Compound & Symmetry & System & Functional & Remark & γ$_{surf}$ [J/m²] & experiment \\
\hline
(010) TiWAl$_{4}$ surface & Amm2 & 5.8 Å film & PBE & - & 1.8 & - \\
(100) α-LiFeO2-type LiInO$_{2}$ surface & - & 6.5 Å film & PBE & doubtful: it includes the strain energy of another functional's geometry & 0.6 & - \\
(010) FeCoB$_{2}$ surface & Pmc2$_{1}$ & 3.9 Å film & PET-OMat-S (machine-learned potential) & - & 2.8 & - \\
(11$\bar{2}$0) ZnSiSb$_{2}$ surface & R3m & 10.7 Å film & r2SCAN+SOC & doubtful: it includes the strain energy of another functional's geometry & 0.5 & - \\
(11$\bar{2}$0) PbSnSeTe surface & R3m & 6.6 Å film & SCAN & doubtful: it includes the strain energy of another functional's geometry & 0.4 & - \\
(100) β-InGaO$_{3}$ surface & - & 19.1 Å film & PBEsol & - & 0.5 & - \\
(010) pyrite-type PdSe$_{2}$ surface & - & 12.5 Å film & PBEsol & - & 0.4 & - \\
(11$\bar{2}$0) NiFe surface & R$\bar{3}$m & 4.9 Å film & EAM (force field) & - & 1.9 & - \\
(100) Ag$_{2}$SnTe$_{3}$ surface & Imm2 & 4.6 Å film & PBEsol & - & 0.3 & - \\
(11$\bar{2}$0) LaCu$_{2}$ surface & P6/mmm & 6.4 Å film & PBEsol & - & 1.3 & - \\
(10$\bar{1}$0) PdAuSn$_{2}$ surface & P$\bar{3}$m1 & 10.8 Å film & PBE & doubtful: it includes the strain energy of another functional's geometry & 0.7 & - \\
(11$\bar{2}$0) high-pressure rhombohedral KO$_{3}$Cl surface & - & 5.7 Å film & PBEsol & - & 0.1 & - \\
(110) Ru$_{3}$Ag surface & P4/mmm & 5.7 Å film & PBEsol & - & 2.6 & - \\
(100) epsilon-Ag$_{3}$Sn surface & Pmmn & 4.9 Å film & PBE & - & 0.6 & - \\
(001) cotunnite SrF$_{2}$ surface & - & 11.1 Å film & LDA & - & 0.9 & SrF2 (fluorite, Fm-3m): surface energy 0.356 J/m² (controlled cleavage) \\
(010) Cd$_{2}$SnO$_{4}$ surface & Pbam & 5.0 Å film & MACE-MPA-0 (machine-learned potential) & - & 0.8 & - \\